Calculated properties

r2SCAN predicts that Sc2CuAl3 [P63/mmc] has a plasma frequency of 3.55 eV, an rms electron group velocity at EF of 3.58 ×10⁵ m/s, a ρλ of 14.9 ×10⁻¹⁶ Ω m², a plasma frequency along the direction where it is lowest of 3.42 eV, a maximum plasma frequency of 3.80 eV and a product of bulk resistivity and mean free path (ρ0λ) along the optimal axis of 12.9 ×10⁻¹⁶ Ω m².
r2SCAN+rVV10 gives NiCoSe2 [P-4m2] a plasma frequency of 1.68 eV, an rms electron group velocity at EF of 1.92 ×10⁵ m/s, a ρλ of 39.5 ×10⁻¹⁶ Ω m², a plasma frequency along the direction where it is lowest of 0.84 eV, a maximum plasma frequency of 1.97 eV and a product of bulk resistivity and mean free path (ρ0λ) along the optimal axis of 30.2 ×10⁻¹⁶ Ω m².
r2SCAN gives tetragonal intermetallic Sc₅Co₄Ir [#123] a plasma frequency of 2.77 eV, an rms electron group velocity at EF of 4.31 ×10⁵ m/s, a ρλ of 28.7 ×10⁻¹⁶ Ω m², a plasma frequency along the direction where it is lowest of 1.80 eV, a maximum plasma frequency of 3.14 eV and a product of bulk resistivity and mean free path (ρ0λ) along the optimal axis of 22.5 ×10⁻¹⁶ Ω m².
r2SCAN predicts that tetragonal intermetallic Gd₃Rh₂Ag [#123] has a plasma frequency of 4.60 eV, an rms electron group velocity at EF of 5.44 ×10⁵ m/s, a ρλ of 13.5 ×10⁻¹⁶ Ω m², a plasma frequency along the direction where it is lowest of 4.06 eV, a maximum plasma frequency of 4.86 eV and a product of bulk resistivity and mean free path (ρ0λ) along the optimal axis of 11.9 ×10⁻¹⁶ Ω m².
r2SCAN predicts that monoclinic Au₅Bi₂Ge₂ [#12] has a plasma frequency of 4.17 eV, an rms electron group velocity at EF of 7.08 ×10⁵ m/s, a ρλ of 21.0 ×10⁻¹⁶ Ω m², a plasma frequency along the direction where it is lowest of 3.35 eV, a maximum plasma frequency of 4.89 eV and a product of bulk resistivity and mean free path (ρ0λ) along the optimal axis of 15.2 ×10⁻¹⁶ Ω m².
r2SCAN predicts that Pt3Ga2Sn [P21/m] has a plasma frequency of 5.11 eV, an rms electron group velocity at EF of 8.40 ×10⁵ m/s, a ρλ of 16.5 ×10⁻¹⁶ Ω m², a plasma frequency along the direction where it is lowest of 3.62 eV, a maximum plasma frequency of 6.74 eV and a product of bulk resistivity and mean free path (ρ0λ) along the optimal axis of 9.77 ×10⁻¹⁶ Ω m².
r2SCAN gives hexagonal intermetallic CoIn [#191] a plasma frequency of 4.52 eV, an rms electron group velocity at EF of 5.20 ×10⁵ m/s, a ρλ of 15.4 ×10⁻¹⁶ Ω m², a plasma frequency along the direction where it is lowest of 3.61 eV, a maximum plasma frequency of 5.95 eV and a product of bulk resistivity and mean free path (ρ0λ) along the optimal axis of 9.81 ×10⁻¹⁶ Ω m².
r2SCAN gives orthorhombic palladium telluride Pd₂Te [#62] a plasma frequency of 3.74 eV, an rms electron group velocity at EF of 4.62 ×10⁵ m/s, a ρλ of 17.7 ×10⁻¹⁶ Ω m², a plasma frequency along the direction where it is lowest of 3.14 eV, a maximum plasma frequency of 4.35 eV and a product of bulk resistivity and mean free path (ρ0λ) along the optimal axis of 14.2 ×10⁻¹⁶ Ω m².